compound	symmetry	system	theory	computed band gap [eV]	experimental value
Ta$_{3}$Nb$_{2}$W$_{3}$	Immm	-	HSE06	0.0	-
Cd2SeO	P-4m2	-	HSE06	0.8	-
Hf$_{2}$RuNiBi$_{2}$	I-42d	-	optB88-vdW	0.3	-
Ca$_{4}$As$_{2}$ClI	R-3m	-	PBEsol	1.3	-
ZrScP$_{4}$	P6/mmm	-	WC	0.0	-
Co3Ag6Sn2Bi	P3m1	-	HSE06	0.0	-
BaAgN	C2/c	-1.2% uniaxial strain parallel to [010]	PBEsol	0.2	-
magnesium tungstate	I4$_{1}$/a	-	HSE06	4.4	MgWO4 (wolframite, P2/c): band gap 4.06 eV (direct, optical absorption)